First-principles data

When hydrolysis of the Si–O bond in the SiO₂ cluster model Si(OH)F₂-OSiH₃ by H2O in aqueous solution (4 further explicit waters, in pure water, associative path) is calculated with r2SCAN-D4/SMD//B3LYP-D4 (remark: this method missed its lab check; in ωB97M-V/SMD it lies below a neighboring minimum, so is no barrier from that side), the Gibbs energy of the fourth transition state relative to the separated reactants (Si-O breaks, 25 °C) is 33.9 kJ/mol. We ran PBEsol on the band of the Si-H stretch of SiH bonded to Cl and two Si (one mode per cell) at the reacting site before the step Cl* + H* → HCl(g) (with one atom from each of two neighbouring top atoms that aren't dimerised (SiH-Cl and SiH-H); each site atom also has an outer H) on otherwise H-covered Si(001)-2×1 (2.4 nm² cell) (remark: not checked against measurements) and found that its infrared intensity (per cell, field normal to the surface) is 0.0 km/mol. We ran r2SCAN on the Cl_Si substitutional defect at the coincidence-site-lattice interface of Si-terminated CoSi₂(111) and Ru(0001) (substituting on the most compressed Si site, one solute atom per 0.86 nm², matched at 7:13 surface cells, rotated by 5.2°, Ru strained by 2% and 2%) (remark: not checked against measurements; an idealized interface, with no sites tried inside the Ru) and found that its segregation energy from a substitutional site in bulk CoSi2 (negative if bound) is 0.30 eV. When Au on In's site in bixbyite In2O3 in Ia-3 (charge +1, spin 1/2, on the In site with 6 O at a mean 2.18 Å, about Ci symmetry, nucleus: O with 3 In at 2.13 to 2.20 Å and 1 Au at 2.27 Å, 2.27 Å from the atom with the most spin, mean of 2 alike) is calculated with PBEsol on HSE06 geometries (remark: this charge is never the stable one), the isotropic ¹⁷O hyperfine coupling a is -67.6 MHz, the axial ¹⁷O hyperfine coupling b (A∥ = a + 2b) is -35.3 MHz, the quadrupole coupling eQVzz/h of ¹⁷O is -2.99 MHz and the net spin on the atom (in its Voronoi cell) is 0.233 electrons. When the reaction AlH3(N(CH3)3)* → AlH3* + N(CH3)3* on Ir(111) precovered with 1.9 hfac per nm² (1.61 nm² cell, hfac: hexafluoroacetylacetonate) is calculated with harmonic transition-state theory on r2SCAN+rVV10//rev-vdW-DF2 (remark: the same calculation in rev-vdW-DF2 missed its lab check on clean surfaces' barriers; it may split as it lands; the barrier may be too high, as the path starts above the reactants' lowest state; only an estimate, as no saddle converged; may be too fast, as any rise to the separated fragments isn't counted; further bonds break past the saddle), the log10 of the forward rate constant in s⁻¹ (200 °C) is -13.6, the log10 of the forward rate constant in s⁻¹ (300 °C) is -8.9 and the log10 of the forward rate constant in s⁻¹ (400 °C) is -5.6. We ran rev-vdW-DF2 on the band of the rock of CH3 bonded to Si (mixed with the rock of CH3 bonded to Mo and Si; the lower in wavenumber of 2 such; one mode per cell) at the reacting site after the step SiHMe3 → SiMe3* + H* on bare Mo(110) (1.1 nm² cell) (remark: such values missed their lab check in r2SCAN+rVV10; the product may have lower forms) and found that its harmonic wavenumber is 713 cm-1. When La-site Sr (Sr_La) in rhombohedral LAO (in the growth that favours it most, with chemical potentials relative to the elements of -4.93 eV for Sr and -7.76 eV for La) is calculated with r2SCAN with HSE06 band edges (remark: not checked against measurements), the formation energy with Fermi level at valence band top (charge +1) is 1.35 eV, the formation energy with Fermi level at valence band top (charge -1) is 1.76 eV and the formation energy with Fermi level in mid gap is -0.90 eV. When solid Sn(S2CNEt2)4 (molecular crystal, space group C2/c, 2 formula units per primitive cell) is calculated with rev-vdW-DF2, the mean Sn-S bond length is 2.582 Å, the shortest intermolecular S-H contact is 2.70 Å, the shortest intermolecular C-H contact is 2.63 Å and the shortest intermolecular H-H contact is 2.19 Å. When Cl atom adsorbed on the Al-terminated NiAl(100) surface is calculated with detailed balance with unit sticking on rev-vdW-DF2 (remark: this method missed its lab check on binding energies), the log10 of the desorption rate constant in s⁻¹ (200 °C) is -31.3, the log10 of the desorption rate constant in s⁻¹ (300 °C) is -23.4 and the log10 of the desorption rate constant in s⁻¹ (400 °C) is -17.8. When the band of the antisymmetric Hf-O stretch of OH bonded to two Hf (the higher in wavenumber of 2 such; one mode per cell) at the reacting site after the step O-HfCl3* + H2O → O-HfCl2(OH)* + HCl (earlier: HfCl4 binds at O-H and loses Cl as HCl) on a-HfO₂ terminated by OH at an areal density of 6.7 nm⁻² (1.2 nm² cell) is calculated with rev-vdW-DF2 (remark: not checked against measurements; one small patch, and a learned potential made the glass; the product may have lower forms; less sure, as it couples to atoms that were held), the infrared intensity (per cell, field normal to the surface) is 14 km/mol. We ran r2SCAN+rVV10 with HSE06 band edges on Ga-site Sr (Sr_Ga) in zinc-blende gallium antimonide (with the pure elements as reservoirs) (remark: an unsure finite-size correction; not converged with the cell's size; not checked against measurements) and found that its formation energy with Fermi level in mid gap is 0.63 eV and its most stable charge with Fermi level in mid gap is -1 e. We ran PBEsol ΔSCF on HSE06 geometries on a Si atom (bonded to 3 O at 1.61 to 1.62 Å and 1 N at 1.73 Å; 2.1 Å from the defect's centre; 1.7 Å into the amorphous SiO2 from the interface) at an N dangling bond (backed by two Si) with added F (charge 0; 2.1 Å into the amorphous SiO2 from the interface) in a stack of nitrided SiO2 on Si(001) (remark: atoms' shifts narrowly missed their lab check; one small model of the interface; the frozen core made Si's shifts 12% too large in test molecules) and found that its core-level Si 2p binding-energy shift (relative to the same atom without the defect) is 0.17 eV, its initial-state part of the Si 2p shift (relative to the same atom without the defect) is 0.21 eV and its final-state (screening) part of the Si 2p shift (relative to the same atom without the defect) is -0.04 eV. We ran LAK ΔSCF on r2SCAN geometries on a Ga atom (with a share of the trapped electrons; neighbours O at 1.88, 1.91, 2.04 and 2.12 Å; nearest metal In at 2.75 Å; 2.75 Å from the defect) at interstitial H (charge -1; as a hydroxyl; nearest metals Zn at 2.4 Å, Zn at 2.4 Å, Zn at 2.4 Å, Ga at 2.6 Å and In at 2.7 Å) in amorphous In-Ga-Zn oxide (In:Ga:Zn = 5:1:6) (remark: not checked against measurements; a learned potential made the glass; it may ionize in a larger cell; metals trap two of the electrons, and in HSE06 such forms are almost never as stable as charge +1; includes a lasting rearrangement of the glass; without the cell's charged background, about 0.2 eV higher per unit of positive charge) and found that its core-level Ga 2p binding-energy shift (relative to its element's mean in the defect-free film) is -1.16 eV. When the splitting of surface-bound SiHCl₃ into surface-bound SiCl₃ and H on the Co/Si-terminated (100) face of CoSi already carrying 8.5 adsorbed chlorine atoms per square nanometer (1.17 nm² cell) is calculated with r2SCAN+rVV10//rev-vdW-DF2 (remark: the same calculation in rev-vdW-DF2 missed its lab check on clean surfaces' barriers; the layer rearranges into a higher form than its reference, and a lower one may exist; the slab's lower magnetic state isn't used; it binds differently on the clean surface; the clean surface's value is doubtful), the energy of the transition state less that on the clean surface, both relative to the gas is 2.79 eV. When Si-site Rh (Rh_Si) in β-silicon nitride (charge -1, spin 1, about C1 symmetry, nucleus: Si with 4 N at 1.66 to 1.76 Å, 2.91 Å from the atom with the most spin) is calculated with PBEsol on HSE06 geometries (remark: the isotropic part lacks core polarization), the isotropic ²⁹Si hyperfine coupling a is -5.66 MHz and the axial ²⁹Si hyperfine coupling b (A∥ = a + 2b) is 0.58 MHz. When Ga/V co-substituted HfO₂ (monoclinic, P21/c) with cation fractions of 9.38% and 9.38%, respectively (stress-free, one quasi-random Hf26Ga3V3O64 cell) is calculated with r2SCAN+rVV10, the effective coordination number of Ga is 4.9, the mean bond length of Ga is 1.950 Å, the effective coordination number of Hf is 6.4, the mean bond length of Hf is 2.110 Å, the effective coordination number of V is 4.4 and the mean bond length of V is 1.807 Å.